DFT results

When Cu2HgSe3SnTe in Cm, #8 is calculated with vdW-DF3-opt1, the DOS near EF (about ±0.4 eV) is 0.179 states/eV per atom.